According to a learned potential, harmonic, on a structure that the potential relaxed and DFT didn't, O4SiSn (P-1) has a lowest Γ-point optical phonon frequency from a machine-learned potential (negative if imaginary) of 86 1/cm, a highest Γ-point phonon frequency without LO-TO splitting (machine-learning potential) of 1168 1/cm, a minimum phonon frequency over cell-doubling q-points with a machine-learned interatomic potential (negative values denote imaginary frequencies) of 31 1/cm, a MLIP minimum phonon frequency ω_min (negative if imaginary, otherwise 0) of 0 1/cm, a MLIP maximum phonon frequency of 1202 1/cm and an average vibrational frequency calculated with a machine-learned force field of 488 1/cm.
At the a learned potential, harmonic, on a structure that the potential relaxed and DFT didn't level, CaF4Sn (P4/nmm) shows a lowest Γ-point optical phonon frequency from a machine-learned potential (negative if imaginary) of 81 1/cm, a highest Γ-point phonon frequency without LO-TO splitting (machine-learning potential) of 453 1/cm, a minimum phonon frequency over cell-doubling q-points with a machine-learned interatomic potential (negative values denote imaginary frequencies) of -28 1/cm, a MLIP minimum phonon frequency ω_min (negative if imaginary, otherwise 0) of -28 1/cm and a MLIP maximum phonon frequency of 500 1/cm.
According to a learned potential, harmonic, on a structure that the potential relaxed and DFT didn't, Sc2Ta2Fe3Ge (Pn-3m) (element: Ge) has a lowest Γ-point optical phonon frequency from a machine-learned potential (negative if imaginary) of 64 1/cm, a highest Γ-point phonon frequency without LO-TO splitting (machine-learning potential) of 330 1/cm, a minimum phonon frequency over cell-doubling q-points with a machine-learned interatomic potential (negative values denote imaginary frequencies) of 69 1/cm, a MLIP minimum phonon frequency ω_min (negative if imaginary, otherwise 0) of 0 1/cm, a MLIP maximum phonon frequency of 331 1/cm and an average vibrational frequency calculated with a machine-learned force field of 176 1/cm.
At the PET-MAD, harmonic, on a structure that the potential relaxed and DFT didn't level, F17K3Pb5Th (Pm) (element: F) shows a lowest Γ-point optical phonon frequency from a machine-learned potential (negative if imaginary) of 22 1/cm, a highest Γ-point phonon frequency without LO-TO splitting (machine-learning potential) of 449 1/cm, a minimum phonon frequency over cell-doubling q-points with a machine-learned interatomic potential (negative values denote imaginary frequencies) of 21 1/cm, a MLIP minimum phonon frequency ω_min (negative if imaginary, otherwise 0) of 0 1/cm, a MLIP maximum phonon frequency of 457 1/cm and an average vibrational frequency calculated with a machine-learned force field of 176 1/cm.
At the a learned potential, harmonic, on a structure that the potential relaxed and DFT didn't level, Ba6BiPt2Tl (Amm2) shows a lowest Γ-point optical phonon frequency from a machine-learned potential (negative if imaginary) of 32 1/cm, a highest Γ-point phonon frequency without LO-TO splitting (machine-learning potential) of 114 1/cm, a minimum phonon frequency over cell-doubling q-points with a machine-learned interatomic potential (negative values denote imaginary frequencies) of 16 1/cm, a MLIP minimum phonon frequency ω_min (negative if imaginary, otherwise 0) of 0 1/cm, a MLIP maximum phonon frequency of 116 1/cm and an average vibrational frequency calculated with a machine-learned force field of 67 1/cm.
According to a learned potential, harmonic, on a structure that the potential relaxed and DFT didn't, FeO11Ta4 (C222_1) (element: Fe) has a lowest Γ-point optical phonon frequency from a machine-learned potential (negative if imaginary) of 55 1/cm, a highest Γ-point phonon frequency without LO-TO splitting (machine-learning potential) of 945 1/cm, a minimum phonon frequency over cell-doubling q-points with a machine-learned interatomic potential (negative values denote imaginary frequencies) of 35 1/cm, a MLIP minimum phonon frequency ω_min (negative if imaginary, otherwise 0) of 0 1/cm, a MLIP maximum phonon frequency of 965 1/cm and an average vibrational frequency calculated with a machine-learned force field of 377 1/cm.
According to a learned potential, harmonic, on a structure that the potential relaxed and DFT didn't, CuNa2O4Ti (C2/m) has a lowest Γ-point optical phonon frequency from a machine-learned potential (negative if imaginary) of -137 1/cm, a highest Γ-point phonon frequency without LO-TO splitting (machine-learning potential) of 643 1/cm, a minimum phonon frequency over cell-doubling q-points with a machine-learned interatomic potential (negative values denote imaginary frequencies) of -133 1/cm, a MLIP minimum phonon frequency ω_min (negative if imaginary, otherwise 0) of -137 1/cm and a MLIP maximum phonon frequency of 717 1/cm.
According to a learned potential, harmonic, on a structure that the potential relaxed and DFT didn't, Na9Li3Fe6P8O32 (R3) has a lowest Γ-point optical phonon frequency from a machine-learned potential (negative if imaginary) of 60 1/cm, a highest Γ-point phonon frequency without LO-TO splitting (machine-learning potential) of 1146 1/cm, a minimum phonon frequency over cell-doubling q-points with a machine-learned interatomic potential (negative values denote imaginary frequencies) of 50 1/cm, a MLIP minimum phonon frequency ω_min (negative if imaginary, otherwise 0) of 0 1/cm, a MLIP maximum phonon frequency of 1147 1/cm and an average vibrational frequency calculated with a machine-learned force field of 433 1/cm.